First-principles data

GGA-PBEsol predicts that HfTiN2 (space group P-6m2) (+2.25% shear strain between [11-20] and [1-100]) has a density of states within about 0.2 eV of the Fermi level of 0.273 states/eV per atom, an energy relative to the unstrained cell of 3.125 meV/atom and a shear stress of 4.317 GPa. GGA-PBE predicts that KCo2Hg9 (space group P6/mmm, hexagonal) has a lattice constant a of 9.090 Å, a lattice constant c of 4.222 Å, a density of 10.79 g/cm³ and a mean distance to the nearest neighbour of 2.874 Å. optB88-vdW predicts that ordered Zr0.5Hf0.5O2 (space group P-4m2, tetragonal) ((001) plane strained biaxially by +2%) has an energy relative to the unstrained cell of 15.43 meV/atom and a mean in-plane stress, positive in tension of 10.80 GPa. In experiments on Bi2Se3 (R-3m), a = 4.136, c = 28.615 Å (tetradymite-type) and the density is 7.5 g/cm³ (hexagonal, 298 K). PBE+D3(BJ) gives α-bismuth selenide a lattice constant a of 4.145 Å, a lattice constant c of 28.43 Å, a density of 7.710 g/cm³ and a mean distance to the nearest neighbour of 2.905 Å. GGA-PBE predicts that orthorhombic NiGe (space group Pnma) (-1% biaxial strain in the (010) plane) has a longest distance from Ni to its first shell of neighbours of 2.821 Å and a strain normal to the (010) plane of 1.229 %. r2SCAN meta-GGA gives Ba3ZrTi2O9 (space group P4mm, tetragonal) (pressurized to 15 GPa) a volume of 12.6 Å³/atom. GGA-PBEsol predicts that NaAuBr2 (space group R-3m, rhombohedral) (pressurized to 1 GPa) has a mean electron effective mass of 0.23 m_e. GGA-PBEsol gives ordered Mg0.75Zn0.25O (space group R-3m, rhombohedral) ((10-10) plane strained biaxially by -2.25%) an energy relative to the unstrained cell of 11.81 meV/atom.